Computed values

La5YAg4 (P4/mmm, no. 123)
functional: PET-MAD-S 1.6 (machine-learned potential)
V/N: 29.0 Å³/atom